DFT (r2SCAN) predicts that cleavage along a (001) plane doped with Fe at Mo sites in tetragonal MoSi$_2$ [I4/mmm] (C11b-type structure, Fe coverage 2.44 nm⁻² (1 per 4 in-plane primitive cells), neutral supercell, cut across a 1.33 Å interplanar gap, both faces Si-terminated) has a rigid separation energy (at a rigid opening of 2.2 Å) of 4.320 J/m² and a rigid separation energy (rigidly separated, far apart) of 4.667 J/m².
DFT (r2SCAN) predicts that cleavage along a (10$\bar{1}$0) plane doped with Mn at Al sites in hexagonal AlN [P6$_3$mc] (wurtzite, 1.62 Mn atoms/nm² (1 per 4 primitive surface cells), charge-neutral supercell, cleaved across an interlayer spacing of 1.79 Å, both faces terminated by Al and N) has a rigid separation energy (rigidly separated, far apart) of 5.595 J/m².
DFT (r2SCAN) gives cleavage through a sheet of interstitial H in the (100) plane of TiN [Fm-3m] (2.79 H per nm² or 1 per 4 primitive cells of the plane, neutral cell, cut between atomic planes 2.12 Å apart, with Ti and N outermost on both sides) a rigid separation energy (at a rigid opening of 2.2 Å) of 2.859 J/m² and a rigid separation energy (rigidly separated, far apart) of 3.191 J/m².
DFT (r2SCAN) predicts that (111) cleavage of cubic BeTe [F$\bar{4}$3m] (complementary Be- and Te-terminated surfaces, initial interplanar distance 2.45 Å at the cleavage plane) has a rigid separation energy (at a rigid opening of 0.15 Å) of 0.057 J/m², a rigid separation energy (at a rigid opening of 0.3 Å) of 0.193 J/m², a rigid separation energy (at a rigid opening of 0.45 Å) of 0.368 J/m², a rigid separation energy (at a rigid opening of 0.6 Å) of 0.562 J/m², a rigid separation energy (at a rigid opening of 0.66 Å) of 0.641 J/m² and a rigid separation energy (at a rigid opening of 0.8 Å) of 0.824 J/m².
DFT (r2SCAN) gives (0001) cleavage of hexagonal TaSi$_2$ [P6$_2$22] (C40-type, cleavage between two mixed Ta–Si planes spaced 2.19 Å apart) a rigid separation energy (at a rigid opening of 1.05 Å) of 3.348 J/m², a rigid separation energy (at a rigid opening of 1.4 Å) of 4.194 J/m², a rigid separation energy (at a rigid opening of 1.9 Å) of 4.835 J/m², a rigid separation energy (at a rigid opening of 2.6 Å) of 5.127 J/m², a rigid separation energy (at a rigid opening of 3.6 Å) of 5.243 J/m² and a rigid separation energy (rigidly separated, far apart) of 5.286 J/m².
DFT (r2SCAN) predicts that cleavage along a (100) plane doped with Sc at Cu sites in cubic Cu [Fm$\bar{3}$m] (3.92 Sc atoms/nm² (1 per 4 primitive surface cells), charge-neutral supercell, cleaved between atomic layers 1.79 Å apart) has a rigid separation energy (rigidly separated, far apart) of 3.430 J/m².
DFT (r2SCAN) predicts that (0001) cleavage of rhombohedral GeTe [R3m] (polar rhombohedral structure, cut between atomic planes 2.24 Å apart, with Ge outermost on one side and Te on the other) has a rigid separation energy (at a rigid opening of 1.05 Å) of 0.223 J/m², a rigid separation energy (at a rigid opening of 1.4 Å) of 0.303 J/m², a rigid separation energy (at a rigid opening of 1.9 Å) of 0.392 J/m², a rigid separation energy (at a rigid opening of 2.6 Å) of 0.467 J/m² and a rigid separation energy (at a rigid opening of 3.6 Å) of 0.511 J/m².
DFT (r2SCAN) predicts that cleavage on the (0001) plane of Hf [P63/mmc] (cut between atomic planes 2.52 Å apart) (remark: r2SCAN probably overstates the clean faces' magnetism) has a rigid separation energy (at a rigid opening of 0.15 Å) of 0.064 J/m², a rigid separation energy (at a rigid opening of 0.3 Å) of 0.232 J/m², a rigid separation energy (at a rigid opening of 0.45 Å) of 0.474 J/m², a rigid separation energy (at a rigid opening of 0.6 Å) of 0.761 J/m², a rigid separation energy (at a rigid opening of 0.8 Å) of 1.182 J/m² and a rigid separation energy (at a rigid opening of 1.05 Å) of 1.716 J/m².
DFT (r2SCAN) gives cleavage on the (10-11) plane of TaN [P-62m] (ε-phase structure, cut between atomic planes 0.53 Å apart, with N outermost on both sides) (remark: r2SCAN probably overstates the clean faces' magnetism) a rigid separation energy (at a rigid opening of 0.15 Å) of 0.257 J/m², a rigid separation energy (at a rigid opening of 0.3 Å) of 0.844 J/m², a rigid separation energy (at a rigid opening of 0.45 Å) of 1.564 J/m², a rigid separation energy (at a rigid opening of 0.6 Å) of 2.293 J/m², a rigid separation energy (at a rigid opening of 0.8 Å) of 3.172 J/m² and a rigid separation energy (at a rigid opening of 1.05 Å) of 4.041 J/m².
DFT (r2SCAN) predicts that (10$\bar{1}$0) cleavage of hexagonal Pd$_2$Si [P$\bar{6}$2m] (Fe$_2$P-type structure, cleaved across a 1.49 Å interplanar gap, Pd+Si-terminated on one face and Pd-terminated on the other) has a rigid separation energy (at a rigid opening of 0.15 Å) of 0.111 J/m², a rigid separation energy (at a rigid opening of 0.3 Å) of 0.373 J/m², a rigid separation energy (at a rigid opening of 0.45 Å) of 0.713 J/m², a rigid separation energy (at a rigid opening of 0.6 Å) of 1.079 J/m², a rigid separation energy (at a rigid opening of 0.8 Å) of 1.558 J/m² and a rigid separation energy (at a rigid opening of 1.05 Å) of 2.091 J/m².
DFT (r2SCAN) gives (101) cleavage of orthorhombic PtSi [Pnma] (MnP-type, b < a < c, cleaved between atomic layers 0.78 Å apart, both faces Si-terminated) (remark: in r2SCAN the structure is unstable, or nearly so, even before it's strained) a rigid separation energy (at a rigid opening of 1.05 Å) of 2.279 J/m², a rigid separation energy (at a rigid opening of 1.4 Å) of 2.713 J/m², a rigid separation energy (at a rigid opening of 1.9 Å) of 2.981 J/m², a rigid separation energy (at a rigid opening of 2.6 Å) of 3.135 J/m², a rigid separation energy (at a rigid opening of 3.6 Å) of 3.219 J/m² and a rigid separation energy (rigidly separated, far apart) of 3.256 J/m².